First-principles data

## CsGaCl3 in No. 2, (0 1 0)-oriented surface, 13.3 Å film
r2SCAN-L results
valence band maximum below the vacuum level: 5.9 eV